| Compound | System | Theory | Bond order (Wiberg) of the Ge–Se linkage to the departing fragment | Intrinsic atomic orbital (IAO) charge on the Ge center [e] | net atomic charge of the leaving Se from IAO population analysis [e] |
|---|---|---|---|---|---|
| transition state 2 for oxidative attack of aqueous H2O2 on the Ge-Se bond of the GeSe model cluster GeH2(OH)-SeGeH3 | 3 further explicit waters, etchant at 1 mol/L, multistep oxidation; at this point: 2 H transfers | ωB97M-V/SMD//B3LYP-D4 | 0.73 | 0.87 | 0.53 |